DFT results

Task: estimate the HSE06 (partly with r2SCAN force constants) + T-matrix and Boltzmann transport result for Si on Ga's site in ZnInGaO4 in R3m (ordered model, charge +1, no free-carrier scattering, 1e20 defects/cm³) (remark: the same calculation in r2SCAN missed its lab check on dopants that give free carriers; the defect's scattering is probably a little low; the real, disordered material conducts heat much less well).
Answer: c-axis lattice thermal conductivity κ$_L$ at 300 K 17.2 W/m-K

Task: estimate the r2SCAN + T-matrix and Boltzmann transport result for $\mathrm{Ba_{C}}$ in 4H-carborundum in P6$_3$mc, No. 186 (4H structure, defect on C_h with net charge +2 and 2 unpaired electrons, carrier scattering not included, 1e20 defects per cm³, mean over crystal directions) (remark: this method missed its lab check on dopants that give free carriers; the defect's scattering is probably a little low; leaves out scattering by the defect's spin or reorientation).
Answer: κ$_{ph}$ at 300 K for a 20 nm phonon-boundary scattering length 22.9 W/m-K, κ$_{ph}$ at 300 K for a 100 nm phonon-boundary scattering length 47.4 W/m-K and κ$_{ph}$ at 300 K for a 1000 nm phonon-boundary scattering length 76.7 W/m-K

Task: estimate the HSE06 (partly with r2SCAN force constants) + T-matrix and Boltzmann transport result for $\mathrm{Fe_{i}}$ in zinc(II) selenide (charge state +1, 3 unpaired electrons, free-carrier scattering neglected) (remark: the same calculation in r2SCAN missed its lab check on dopants that give free carriers; the defect's scattering is probably a little low; leaves out scattering by the defect's spin or reorientation).
Answer: κ$_{lat}$(300 K) at a defect concentration of 1×10¹⁷ cm⁻³ 17.5 W/m-K, κ$_L$ at 300 K with 1 × 10¹⁸ defects/cm³ 17.5 W/m-K, κ$_{ph}$ (T = 300 K, n$_{def}$ = 1 × 10¹⁹ cm⁻³) 16.9 W/m-K, lattice thermal conductivity at 300 K for a defect concentration of 1 × 10²⁰ cm⁻³ 13.7 W/m-K and lattice thermal conductivity κ$_L$ (300 K, 1e21 defects/cm³) 7.12 W/m-K

Task: estimate the r2SCAN + T-matrix and Boltzmann transport result for $\mathrm{Br_{O}}$ in monoclinic gallia (3-fold O site (2 Ga_oct neighbors), q = +1, no phonon-carrier scattering, n$_{def}$ = 1e20 cm⁻³, isotropic average) (remark: this method missed its lab check on dopants that give free carriers; the defect's scattering is probably a little low).
Answer: κ$_{lat}$ at 300 K with the defect modeled as a pure force-constant perturbation 15.8 W/m-K

Q: What does HSE06 (partly with r2SCAN force constants) + T-matrix and Boltzmann transport give for $\mathrm{Bi_{Ga}}$ in gallium(III) nitride (q = +2, defect density 1×10²⁰ cm⁻³, without phonon-carrier scattering, orientational average) (remark: the same calculation in r2SCAN missed its lab check on dopants that give free carriers; the defect's scattering is probably a little low; from a small supercell, whose images affect the defect strongly)?
A: The κ$_{ph}$ at 300 K for a 20 nm phonon-boundary scattering length is 15.7 W/m-K, the κ$_{ph}$ at 300 K for a 100 nm phonon-boundary scattering length is 31.7 W/m-K and the κ$_{ph}$ at 300 K for a 1000 nm phonon-boundary scattering length is 52.8 W/m-K.

Task: estimate the r2SCAN + T-matrix and Boltzmann transport result for $\mathrm{Zn_{i}}$ in indium(III) arsenide (defect charge +2, concentration 1e20 cm⁻³, carrier-phonon scattering not included) (remark: this method missed its lab check on dopants that give free carriers; the defect's scattering is probably a little low; the host's gap nearly or wholly closes in this functional).
Answer: κ$_{ph}$ at 300 K for a 20 nm phonon-boundary scattering length 2.59 W/m-K, κ$_{ph}$ at 300 K for a 100 nm phonon-boundary scattering length 5.01 W/m-K and κ$_{ph}$ at 300 K for a 1000 nm phonon-boundary scattering length 9.48 W/m-K

Q: What does HSE06 (partly with r2SCAN force constants) + T-matrix and Boltzmann transport give for $\mathrm{Ce_{Zn}}$ in zinc(II) oxide (q = +2, defect density 1×10²⁰ cm⁻³, without phonon-carrier scattering, orientational average) (remark: the same calculation in r2SCAN missed its lab check on dopants that give free carriers; the defect's scattering is probably a little low)?
A: The κ$_{lat}$ at 300 K with the defect modeled as a pure force-constant perturbation is 28.5 W/m-K.

Q: What does r2SCAN + T-matrix and Boltzmann transport give for $\mathrm{N_{Sb}}$ in gallium(III) antimonide (charge-neutral) (remark: this method missed its lab check)?
A: The κ$_{lat}$(300 K) at a defect concentration of 1×10¹⁷ cm⁻³ is 36.2 W/m-K, the κ$_L$ at 300 K with 1 × 10¹⁸ defects/cm³ is 35.9 W/m-K, the κ$_{ph}$ (T = 300 K, n$_{def}$ = 1 × 10¹⁹ cm⁻³) is 33.5 W/m-K, the lattice thermal conductivity at 300 K for a defect concentration of 1 × 10²⁰ cm⁻³ is 22.7 W/m-K and the lattice thermal conductivity κ$_L$ (300 K, 1e21 defects/cm³) is 9.32 W/m-K.